Simulation summary

Ca₂InGa₂GeSi₂O₁₂F in P2₁/m, No. 11; DFT-r2SCAN; density 4.50 g/cm³; energy above competing phases 85 meV/atom; cohesive energy 5.48 eV/atom
NbGeSiP₄ in R3m, No. 160; r2SCAN+D4; density 3.82 g/cm³; states at Fermi level 0.316 per eV per atom
SrS₂O₆ in R-3, No. 148; DFT-r2SCAN; density 3.40 g/cm³; energy above competing phases 154 meV/atom; cohesive energy 4.57 eV/atom
Zn₄Ga₂As₃I₅ in Pmm2, No. 25; DFT-r2SCAN; density 5.07 g/cm³; energy above competing phases 49 meV/atom; cohesive energy 2.40 eV/atom
LiAg3 in Pm-3m; DFT-r2SCAN; density 8.30 g/cm³; energy above competing phases 6 meV/atom; cohesive energy 2.66 eV/atom; states at Fermi level 0.28 per eV per atom
Mn₂InO₅ in Pbam, No. 55; r2SCAN+U; density 5.89 g/cm³; energy above competing phases 6 meV/atom
Ti₂AsS in P-6m2, No. 187; DFT-r2SCAN; density 5.22 g/cm³; energy above competing phases 113 meV/atom; cohesive energy 5.04 eV/atom; states at Fermi level 0.94 per eV per atom
ZnBeTe₂ in P-4m2, No. 115; r2SCAN+rVV10; density 5.43 g/cm³; energy above competing phases 18 meV/atom; cohesive energy 3.12 eV/atom